Simulation summary

According to r2SCAN+rVV10, antipolar orthorhombic (Pbca) HfO<sub>2</sub> doped with 6.25 cat.% La, charge-compensated by oxygen vacancies on 1.56% of the O sites (clamped to the polar phase's (001) plane at -3% biaxial strain, in its own lowest orientation, one quasi-random Hf30La2O63 cell) (remark: not checked against measurements) has a shortest lattice parameter of the pseudocubic cell of 4.892 Å, an intermediate axis length of the pseudocubic unit cell of 5.106 Å and a maximum pseudocubic lattice parameter of 5.299 Å.